DFT results

1. gas-phase reaction CH3C(CH2)NC(CH3)NCCH2 → CH3C(CH2)NCCH2 + CH2CNH: RPBE//PBE0-D3(BJ) (remark: not checked against measurements) heat of reaction, ΔH, at 298 K 82.9 kJ mol⁻¹
2. SiCl* + H* → HCl* + Si* on W(110): optB88-vdW//rev-vdW-DF2 (remark: not checked against measurements) surface reaction energy ΔE, each adsorbate in its own cell 1.67 eV